We ran r²SCAN on SrLaCdIn (space group F-43m) and found that its average DOS within approximately ±0.2 eV of the Fermi level is 0.577 states/eV per atom, its average Fermi velocity is 4.044 10⁵ m/s, its directionally averaged bare plasma frequency is 3.149 eV and its (ρλ)_avg over directions is 26.98 10⁻¹⁶ Ω m².
When Zn3CoN (space group P4/mmm, no. 123) (-2% uniaxial strain along [001]) is calculated with r²SCAN, the average DOS within approximately ±0.2 eV of the Fermi level is 0.257 states/eV per atom, the spin polarization near E_F is -7.89 %, the maximum local spin moment is 0.857 μ_B, the ΔE vs. the undeformed cell is 4.587 meV per atom and the longitudinal stress in uniaxial tension (+) or compression (−) is -6.021 GPa.
We ran AM05 on CoNi3Cu2Sn2 (space group Fmmm, no. 69) (at 6 GPa) and found that its average DOS within approximately ±0.2 eV of the Fermi level is 0.432 states/eV per atom.
When TaRu5Al4 (space group P4/mmm) is calculated with r²SCAN, the average DOS within approximately ±0.2 eV of the Fermi level is 0.562 states/eV per atom.
We ran HSE06+D3(BJ) on TiTe2S (space group P21/m) and found that its average DOS within approximately ±0.2 eV of the Fermi level is 0.166 states/eV per atom.
When Sc3AuGa3Si2 (space group P-62m, no. 189) is calculated with GGA-PBEsol, the average DOS within approximately ±0.2 eV of the Fermi level is 0.541 states/eV per atom, the isotropic shear modulus μ (Hill approximation) is 31.41 GPa, the E_VRH is 85.48 GPa, the C11 is 127.7 GPa, the C12 is 102.0 GPa and the C13 is 73.08 GPa.
We ran rev-vdW-DF2 on AgPdCuSn (space group I-4m2, no. 119) and found that its average DOS within approximately ±0.2 eV of the Fermi level is 0.400 states/eV per atom and its average Fermi velocity is 8.119 10⁵ m/s.
We ran r2SCAN+rVV10 on LaHgSbO (space group P4/nmm, no. 129) and found that its average DOS within approximately ±0.2 eV of the Fermi level is 0.062 states/eV per atom.
When Ga2Al2NSb3 (space group R3m, no. 160) is calculated with HSE06, the average DOS within approximately ±0.2 eV of the Fermi level is 0.097 states/eV per atom.
When Zr3MoRu2 (space group P4/mmm) is calculated with PBEsol+SOC, the average DOS within approximately ±0.2 eV of the Fermi level is 0.713 states/eV per atom.
We ran PBEsol+SOC on Mo2RhS2Se4 (space group P3m1, no. 156) and found that its average DOS within approximately ±0.2 eV of the Fermi level is 0.282 states/eV per atom.
When C15 ZrNi2 is calculated with mBEEF, the average DOS within approximately ±0.2 eV of the Fermi level is 0.922 states/eV per atom.
When SbRh3 (space group Pm-3m) (+1.2% biaxial strain in the (001) plane) is calculated with HISS, the average DOS within approximately ±0.2 eV of the Fermi level is 0.211 states/eV per atom, the average Fermi velocity is 5.128 10⁵ m/s, the ΔE vs. the undeformed cell is 5.269 meV per atom and the ⟨σ_∥⟩ (tension positive) is 4.708 GPa.
When PtMnTe4 (space group P2/m, no. 10) is calculated with r2SCAN+rVV10 (remark: not the ground state), the average DOS within approximately ±0.2 eV of the Fermi level is 0.342 states/eV per atom, the spin polarization near E_F is 57.03 % and the maximum local spin moment is 3.861 μ_B.
We ran TPSS on CdGa (space group P-6m2, no. 187) and found that its average DOS within approximately ±0.2 eV of the Fermi level is 0.423 states/eV per atom.
We ran TASK on Hf4RhIn (space group P4/mmm, no. 123) (+2.4% biaxial strain in the (001) plane) and found that its average DOS within approximately ±0.2 eV of the Fermi level is 0.506 states/eV per atom.